DFT results

1. Rb3SbTe4 in #217: PBEsol effective mass of electrons 0.42 m₀
2. NiO6SrTe in #149: r2SCAN effective mass of electrons 2.23 m₀
3. Sr2SiCN4 in C2/m, -1.6% biaxial strain in the (001) plane: PBEsol effective mass of electrons 0.56 m₀
4. Sn3Br4I2 in P-3m1: r2SCAN effective mass of electrons 0.54 m₀
5. CsNa2Se3TaTe in #8: PBEsol effective mass of electrons 0.92 m₀
6. C24H22N2O4 in #2, under 1.5 GPa pressure: rVV10 (remark: doubtful: two programs disagree under rVV10) effective mass of electrons 1.53 m₀
7. CdAlNO in Pmc21, on the lattice of ZnAlNO: HSE06 effective mass of electrons 0.29 m₀
8. C18H8N4O2 in C2/m, at 0.5 GPa: HSE06+D3 (remark: doubtful) effective mass of electrons 1.33 m₀
9. Mg4Zn3O7 in R3m: BLYP effective mass of electrons 0.30 m₀
10. AsCs2PSi in #46: r2SCAN effective mass of electrons 0.57 m₀
11. GeS8Sc4Sn in #160: HSE06 effective mass of electrons 0.81 m₀
12. GeO4Sn in #65, (100) biaxial strain, ε = +1.2%: PBEsol effective mass of electrons 0.17 m₀
13. B2CdO4 in #87: PBEsol effective mass of electrons 0.58 m₀
14. As5B6Sb in #6, (100) biaxial strain, ε = -3%: r2SCAN effective mass of electrons 0.31 m₀
15. wolframite-type MgWO4 in P2/c, -0.5% uniaxial strain along [010]: SCAN effective mass of electrons 2.32 m₀
16. C2F2O4Xe in #12, under 1.5 GPa pressure: v2-sregTM effective mass of electrons 2.10 m₀
17. CdGaLiSe4Zn in #82, under biaxial strain of +2.25% in the (110) plane, other dimensions fixed: r2SCAN effective mass of electrons 0.17 m₀
18. BTe in #42, under +3.38% shear between [010] and [100]: r²SCAN+rVV10 (remark: doubtful) effective mass of electrons 0.36 m₀
19. 21R-CSi: PBEsol effective mass of electrons 0.50 m₀ [measured: CSi (α, P63mc): electron mass 0.6 m_e (averaged effective mass)]
20. C6H10S6 in #5, under 6 GPa pressure: r²SCAN+D4 effective mass of electrons 1.47 m₀
21. Cd2Mg4S5Se in #156: MS0 effective mass of electrons 0.29 m₀
22. GeO5Sr3 in #215: r2SCAN effective mass of electrons 0.40 m₀
23. BaSrRhH5 in Imm2: MS2 effective mass of electrons 0.71 m₀
24. PtS2 in #186, using the PbS2 cell parameters: HSE12s effective mass of electrons 0.41 m₀